Computed values

| crystal | space group | method | result |
|---|---|---|---|
| GaFeBi2O6 | Pc | r²SCAN+U | heat of formation -1.63 eV/atom |
| Mg2CaCs4Br4Cl6 | Cmce | DFT-r2SCAN | bulk modulus B 15 GPa |